Simulation summary

[HSE06@PBE] YAlO3, (11-20) film, about 11 Å thick (on the ordered crystal's own axes), with Se for the outermost O: ionisation energy = 7.64 eV